Simulation summary

Crystal & Symmetry & System & Functional & Remark & Result \\
\hline
wurtzite GaN & - & Mo in an interstitial position (Mo$_\text{i}$), charge +3, spin 3/2, about Cs symmetry, nucleus: Ga with 4 N at 1.91 to 2.02 Å, 2.81 Å from the atom with the most spin & PBEsol on HSE06 geometries & - & spin-up minus spin-down electron count in the atom's Voronoi cell 0.013 electrons \\
wurtzite AlN & No. 186 & vacancy-Y pair (V$_\text{Al}$–Y$_\text{Al}$), charge 0, spin 3/2, about Cs symmetry, nucleus: Y with 5 N at 2.15 to 2.61 Å, part of the defect, 4.28 Å from the atom with the most spin & HSE06 & - & spin-up minus spin-down electron count in the atom's Voronoi cell 0.000 electrons; l = 0 projected spin population in the atom's PAW sphere -0.001 electrons; p-orbital spin population in the atom's PAW sphere 0.002 electrons; N$_d$↑ − N$_d$↓ in the atom's PAW sphere 0.001 electrons; f-orbital spin population in the atom's PAW sphere 0.005 electrons \\
diamond cubic Si & Fd-3m & Zn on Si's site next to interstitial Co, charge 0, spin 1/2, about Cs symmetry, nucleus: Si with 4 Si at 2.33 to 2.39 Å and 1 Co at 2.46 Å, 2.46 Å from the atom with the most spin & PBEsol on HSE06 geometries & the ground state is unsure; may be spin-contaminated & spin-up minus spin-down electron count in the atom's Voronoi cell 0.004 electrons \\
corundum (Al$_2$O$_3$) & - & Rh replacing Al (Rh$_\text{Al}$), charge -2, spin 1, about C3 symmetry, nucleus: Rh with 6 O at 2.13 to 2.27 Å, part of the defect and with the most spin & r²SCAN on HSE06 geometries & - & spin-up minus spin-down electron count in the atom's Voronoi cell 1.604 electrons \\
rutile TiO$_2$ & No. 136 & H-Ga pair (H$_\text{i}$–Ga$_\text{Ti}$), charge -1, spin 1/2, about C1 symmetry, nucleus: Ti with 6 O at 1.86 to 2.05 Å, 2.88 Å from the atom with the most spin & HSE06 & - & spin-up minus spin-down electron count in the atom's Voronoi cell 0.067 electrons; l = 0 projected spin population in the atom's PAW sphere 0.001 electrons; N$_d$↑ − N$_d$↓ in the atom's PAW sphere 0.067 electrons \\
InGaZnO4 & P2/m & W on In's site next to interstitial F, Ga and Zn ordered in rows, charge +1, spin 1/2, on the In site with 6 O at a mean 2.19 Å, about Cs symmetry, nucleus: W with 6 O at 1.74 to 2.08 Å, part of the defect and with the most spin & DD-PBE0 on HSE06 geometries & sensitive to the k-mesh & spin-up minus spin-down electron count in the atom's Voronoi cell 0.768 electrons \\
monoclinic HfO$_2$ & - & Zr-Ti pair (Zr$_\text{Hf}$–Ti$_\text{Hf}$), charge -1, spin 1/2, about C1 symmetry, nucleus: Hf with 7 O at 2.04 to 2.29 Å, 3.22 Å from the atom with the most spin & r²SCAN on HSE06 geometries & - & spin-up minus spin-down electron count in the atom's Voronoi cell 0.001 electrons \\
4H-SiC & No. 186 & Mo replacing Si (Mo$_\text{Si}$), 4H polytype, charge -1, spin 3/2, on the quasi-cubic site of Si, about Cs symmetry, nucleus: Si with 4 C at 1.85 to 1.92 Å, 3.12 Å from the atom with the most spin & PBEsol on HSE06 geometries & - & spin-up minus spin-down electron count in the atom's Voronoi cell 0.054 electrons \\